Calculated properties

Formula, Space group, Theory, Bulk modulus [GPa]
MgGa₂Ge, "P4/mmm, #123", hybrid DFT (HSE06), 58
Y2SSe2, Immm, DFT (PBEsol), 48
TaMnIrAl, "F4̄3m, #216", DFT (PBEsol), 255
Ni₂PtAu₉, "C2/m, #12", DFT (PBEsol), 187
Sr₃Bi₂Se₄Te₂, "R3̄m, #166", HSE06+D3(BJ), 46
HfTi₂Ag₂NiAl₃, "Amm2, #38", MACE-MPA-0 (machine-learned potential), 113
Sc₂AgAl, "P4/mmm, #123", PET-OMat-S (machine-learned potential), 77
GdYO₂F₂, "C2/m, #12", SevenNet-0 (machine-learned potential), 119
Sr₂BiCl₂, "I4/mmm, #139", SevenNet-0 (machine-learned potential), 32
ordered SrCaMgAs₀.₅P₁.₅, "Cm, #8", DFT (PBEsol), 47
CuAgHgGeS₃Te, "P1, #1", PET-OMat-S (machine-learned potential), 49
BaSrSe2O6, R-3, HISS, 50